According to DFT-HSE06, calcium beryllium phosphide (Ca2BeP2) (I-42d, #122) has a volume of 20 A^3/atom.
According to r²SCAN+rVV10, potassium copper sulfide (KCuS) (P4/nmm, #129) has a volume of 20 A^3/atom.
According to HSEsol, AlSi4C4N (P3m1) has a volume of 10 A^3/atom.
According to DFT-r2SCAN, magnesium nickel hydride (MgNiH6) (P42/mmc, #131) has a volume of 8 A^3/atom.
According to DFT-r2SCAN, NiCrSbO6 (C2/m, #12) has a volume of 10 A^3/atom.
According to DFT-PBE, intermetallic Li3Al2 (R-3m, #166) has a volume of 16 A^3/atom.
According to DFT-r2SCAN, intermetallic TaWOs (I4mm, #107) has a volume of 16 A^3/atom.
According to r²SCAN+rVV10, BaReO3Cl3 (Cm, #8) has a volume of 22 A^3/atom.